{"formula": "α-quartz SiO2", "sg": "P3221", "case": "Os on Si's site, charge +1, spin 1/2, about C2 symmetry, nucleus: Si with 4 O at 1.60 to 1.62 Å, 5.56 Å from the atom with the most spin, mean of 2 alike", "xc": "DD-PBE0 on HSE06 geometries", "net spin on the atom (in its Voronoi cell) [electrons]": 0.000}
{"formula": "monoclinic HfO2", "sg": "P21/c", "case": "S on O's site, charge -1, spin 1/2, on the O site with 3 Hf at a mean 2.08 Å, about C1 symmetry, nucleus: Hf with 6 O at 2.14 to 2.26 Å and 1 S at 2.39 Å, with the most spin", "xc": "DD-PBE0 on HSE06 geometries", "net spin on the atom (in its Voronoi cell) [electrons]": 0.320}
{"formula": "Si", "case": "O_i-V_Si, charge -1, spin 1/2, about C2v symmetry, nucleus: Si with 4 Si at 2.36 to 2.37 Å, 6.08 Å from the atom with the most spin, mean of 2 alike", "xc": "r2SCAN on HSE06 geometries", "net spin on the atom (in its Voronoi cell) [electrons]": 0.014}
{"formula": "4H-SiC", "case": "H_i-Cl_C, 4H polytype, charge +1, spin 1/2, on the quasi-cubic site of C, about C1 symmetry, nucleus: Si with 4 C at 1.89 to 1.90 Å and 1 Si at 2.61 Å, 2.61 Å from the atom with the most spin", "xc": "PBEsol on HSE06 geometries", "net spin on the atom (in its Voronoi cell) [electrons]": 0.061}
{"formula": "diamond-cubic Ge", "sg": "Fd-3m", "case": "vacancy of Ge next to a vacancy of Ge, at the measured lattice, charge -1, spin 1/2, about Cs symmetry, nucleus: Ge with 3 Ge at 2.47 to 2.49 Å, 4.39 Å from the atom with the most spin", "xc": "HSE06", "remark": "this charge is never the stable one; may be spin-contaminated", "net spin on the atom (in its Voronoi cell) [electrons]": -0.197, "net s spin on the atom (in its PAW sphere) [electrons]": -0.034, "net p spin on the atom (in its PAW sphere) [electrons]": -0.088, "net d spin on the atom (in its PAW sphere) [electrons]": 0.001}
{"formula": "zinc-blende SiGe", "sg": "F-43m", "case": "interstitial H, an ordered alloy, charge 0, spin 1/2, about C3v symmetry, nucleus: Si with 4 Ge at 2.40 to 2.42 Å, 2.41 Å from the atom with the most spin, mean of 3 alike", "xc": "r2SCAN on HSE06 geometries", "remark": "this charge is never the stable one; probably depends on the cell's size; sensitive to the k-mesh", "net spin on the atom (in its Voronoi cell) [electrons]": 0.017}
{"formula": "rutile TiO2", "sg": "P42/mnm", "case": "vacancy of O, charge +1, spin 1/2, about Cs symmetry, nucleus: Ti with 6 O at 1.91 to 1.99 Å, 3.51 Å from the atom with the most spin", "xc": "r2SCAN on HSE06 geometries", "remark": "the defect's images may have set the spin's place; its structure isn't quite that of the measured centre", "net spin on the atom (in its Voronoi cell) [electrons]": 0.029}
{"formula": "hexagonal La2O3", "case": "C_La center, charge +3, spin 1, about C1 symmetry, nucleus: La with 7 O at 2.29 to 2.71 Å, 6.38 Å from the atom with the most spin", "xc": "r2SCAN on HSE06 geometries", "remark": "a lower, rearranged state exists; not fully relaxed", "net spin on the atom (in its Voronoi cell) [electrons]": 0.016}
{"formula": "cubic Y2O3", "sg": "Ia-3", "case": "N on O's site, charge +2, spin 1/2, about C1 symmetry, nucleus: Y with 6 O at 2.16 to 2.56 Å, 3.43 Å from the atom with the most spin, mean of 2 alike", "xc": "r2SCAN on HSE06 geometries", "net spin on the atom (in its Voronoi cell) [electrons]": 0.004}
{"formula": "β-Si3N4", "case": "C_Si center, charge +1, spin 1/2, about Cs symmetry, nucleus: Si with 4 N at 1.73 Å, 1.73 Å from the atom with the most spin", "xc": "DD-PBE0 on HSE06 geometries", "net spin on the atom (in its Voronoi cell) [electrons]": 0.007}